DFT results

YSc5Rh6 [No. 65] by r²SCAN -> colour CIELAB (L*) 73, colour CIELAB (a*) 6, colour CIELAB (b*) 21, colour CIELAB (C*) 22
Zr5Ir [C2/m] by r²SCAN -> colour CIELAB (L*) 81, colour CIELAB (a*) 0.00, colour CIELAB (b*) 3, colour CIELAB (C*) 3
Ti3MoGa4 [No. 31] by r²SCAN -> colour CIELAB (L*) 77, colour CIELAB (a*) 1, colour CIELAB (b*) 2, colour CIELAB (C*) 2
Sc4Pd2AuZn [No. 166] by r²SCAN -> colour CIELAB (L*) 68, colour CIELAB (a*) 12, colour CIELAB (b*) 17, colour CIELAB (C*) 20
La3YP4 [No. 65] by r²SCAN+rVV10 -> colour CIELAB (L*) 63, colour CIELAB (a*) 3, colour CIELAB (b*) 0.00, colour CIELAB (C*) 3
Ti2MoPd [No. 225] by r²SCAN -> colour CIELAB (L*) 81, colour CIELAB (a*) -4, colour CIELAB (b*) -6, colour CIELAB (C*) 7
Mg6Au5Sn [No. 71] by r²SCAN -> colour CIELAB (L*) 95, colour CIELAB (a*) 0.00, colour CIELAB (b*) 0.00, colour CIELAB (C*) 1
WC-type HfS by r²SCAN -> colour CIELAB (L*) 75, colour CIELAB (a*) 1, colour CIELAB (b*) 4, colour CIELAB (C*) 4
Fe2Ni2Ir [No. 12] by r²SCAN -> colour CIELAB (L*) 84, colour CIELAB (a*) 1, colour CIELAB (b*) 3, colour CIELAB (C*) 3
Ca2TaPt3Ge4 [No. 115] by r²SCAN -> colour CIELAB (L*) 77, colour CIELAB (a*) 0.00, colour CIELAB (b*) 5, colour CIELAB (C*) 5
AcPdPt2Ga2 [No. 164] by r²SCAN -> colour CIELAB (L*) 80, colour CIELAB (a*) -2, colour CIELAB (b*) 5, colour CIELAB (C*) 5
Y3Zn3Ga8 [Immm] by r²SCAN -> colour CIELAB (L*) 82, colour CIELAB (a*) -1, colour CIELAB (b*) -1, colour CIELAB (C*) 1
CaNiZn [No. 74] by r²SCAN -> colour CIELAB (L*) 80, colour CIELAB (a*) 0.00, colour CIELAB (b*) 1, colour CIELAB (C*) 1
Ta3VCr8 [No. 156] by r²SCAN -> colour CIELAB (L*) 83, colour CIELAB (a*) -1, colour CIELAB (b*) 0.00, colour CIELAB (C*) 1
Ru2AlSi [P4/mmm] by r²SCAN -> colour CIELAB (L*) 61, colour CIELAB (a*) -7, colour CIELAB (b*) -11, colour CIELAB (C*) 13
ZrV4Mn5 [No. 123] by r²SCAN -> colour CIELAB (L*) 75, colour CIELAB (a*) 1, colour CIELAB (b*) 0.00, colour CIELAB (C*) 1
Pd2Au2Zn3 [No. 12] by r²SCAN -> colour CIELAB (L*) 83, colour CIELAB (a*) 2, colour CIELAB (b*) 8, colour CIELAB (C*) 9
Ca3Ag8 [No. 12] by r²SCAN -> colour CIELAB (L*) 89, colour CIELAB (a*) -2, colour CIELAB (b*) 2, colour CIELAB (C*) 3
YAgGa2Al [No. 119] by r²SCAN -> colour CIELAB (L*) 78, colour CIELAB (a*) 0.00, colour CIELAB (b*) 0.00, colour CIELAB (C*) 0.00
Sc2Ru2C3 [No. 12] by r²SCAN -> colour CIELAB (L*) 75, colour CIELAB (a*) -1, colour CIELAB (b*) 3, colour CIELAB (C*) 3
Ni4SiB [No. 62] by r²SCAN -> colour CIELAB (L*) 76, colour CIELAB (a*) -1, colour CIELAB (b*) 4, colour CIELAB (C*) 4
SrAg2GaS4 [I-42m] by r²SCAN -> colour CIELAB (L*) 49, colour CIELAB (a*) -2, colour CIELAB (b*) -2, colour CIELAB (C*) 3
BaIn2Sb2 [No. 166] by r²SCAN+rVV10 -> colour CIELAB (L*) 73, colour CIELAB (a*) 0.00, colour CIELAB (b*) -3, colour CIELAB (C*) 3
AgNiTe [F-43m] by r²SCAN -> colour CIELAB (L*) 66, colour CIELAB (a*) 0.00, colour CIELAB (b*) -18, colour CIELAB (C*) 18